Within TASK, a Si vacancy near the interface of Si3N4 on Si(001) (1.1 Å into the Si from interface 2, at a site bonded to 2 N + 2 Si) (remark: one site in one model; includes a wider rearrangement of the stack; the same calculation in HSE06 missed its lab check) is found to have an effective correlation energy U (charge -1) of 0.48 eV.
a free pair of neutral tellurium and hafnium atoms (lowest electronic state obtained, classical binary collision, repulsive part of the potential only, energy in the centre-of-mass frame) was studied in scalar-relativistic r2SCAN (remark: not checked against measurements), where its momentum-transfer cross section (at 100 eV) equals 5.71 Å², its momentum-transfer cross section (at 300 eV) equals 3.65 Å², its momentum-transfer cross section (at 1000 eV) equals 2.07 Å² and its momentum-transfer cross section (at 3000 eV) equals 1.16 Å².